DFT results

Formula & Symmetry & Method & Result \\
\hline
PbNiMo2O8 & P-3m1 & r²SCAN+U & N$_V$ (300 K) 1.1e+20 cm^-3; valence-band separation E$_{v1}$ − E$_{v2}$ within the VBM spin channel 0.26 eV; energy separation between the spin-up and spin-down valence-band maxima 0.14 eV \\
ScTi2Mo & P4/mmm & r²SCAN & Ti NQCC (absolute value) 9.56 MHz; highest ν$_{NQR}$(Ti) 2.05 MHz; principal EFG component V$_{zz}$ at the Mo site 5.82 ×10²¹ V/m²; EFG asymmetry (Mo) 0.00; Mo NQCC (absolute value) 3.10 MHz; highest ν$_{NQR}$(Mo) 0.929 MHz \\
CuZr6N4 & Cmcm & r²SCAN & imaginary part of the interband dielectric function at 0.5 eV 68; imaginary part of the interband dielectric function at 0.75 eV 45; imaginary part of the interband dielectric function at 1 eV 34; imaginary part of the interband dielectric function at 1.25 eV 29; imaginary part of the interband dielectric function at 1.5 eV 27; imaginary part of the interband dielectric function at 2 eV 17 \\
tetragonal Sc-Au-Zn compound Sc$_2$Au$_2$Zn & P4/mbm & r²SCAN & unscreened Drude plasma frequency ħω_p 4.60 eV; minimum unscreened ħω_p over polarizations 3.96 eV; lowest volume plasmon energy E$_p$ 12.48 eV; plasmonic figure of merit −ε′/ε″ at 633 nm 0.22; opaque-surface solar absorptance α$_{sol}$ 38 %; T$_{lum}$ (film thickness 10 nm) 29 % \\
triclinic (H$_3$O)FeMo$_2$O$_8$·2H$_2$O & P1 & r²SCAN+U+rVV10 & net magnetization 0.0 μB/atom \\
Sr2InGe & P21/m & r²SCAN & n(Ge 4p) per atom summed over filled states 3.6; occupied Ge 4p band center relative to the Fermi level -1.56 eV \\
rhombohedral Mg-Zr compound Mg$_3$Zr$_2$ & R-3m & r²SCAN & CIELAB lightness L* 88; CIELAB a* (+ red, − green) 0.00; b* (CIELAB color) 5; CIELAB chroma 5 \\
NbMoSe4 & P-6m2 & r²SCAN+rVV10 & ratio of bulk to shear moduli (K/G) 1.71; speed of longitudinal sound waves 3.59 km s⁻¹; v$_t$ 2.06 km s⁻¹; mean sound speed 2.29 km s⁻¹; Debye temperature θ$_D$ 245 K; κ$_{min}$ 0.56 W m-1 K-1 \\
tetragonal cadmium thorium vanadium oxide CdThV$_2$O$_8$ & I-4m2 & r²SCAN & valence-band hole effective mass within the ab plane 4.2 mₑ; effective hole mass along the crystallographic c axis 7.2 mₑ \\
hexagonal Eu$_3$V$_2$O$_3$S$_4$ & P6$_3$ & r²SCAN & nearest-neighbour bond length d(V–O) 1.71 angstrom; nearest-neighbour bond length d(V–S) 2.21 angstrom; nearest-neighbour bond length d(Eu–O) 2.46 angstrom \\
trigonal Pd-Cu-Zn compound Pd$_4$Cu$_2$Zn$_3$ & P-3m1 & r²SCAN & nearest-neighbour bond length d(Pd–Cu) 2.56 angstrom; nearest-neighbour bond length d(Pd–Zn) 2.57 angstrom; nearest-neighbour bond length d(Cu–Zn) 2.60 angstrom \\
ordered Rb$_{0.5}$K$_{0.5}$InI$_{2}$ & P2/m, No. 10 & r²SCAN+rVV10 shifted to the HSE06 gap & long-wavelength refractive index 2.07; high-frequency relative permittivity 4.28; n at 589 nm 2.18; zero-frequency electronic birefringence Δn(0) 0.013; birefringence (λ = 589 nm) 0.014; ν$_d$ 12 \\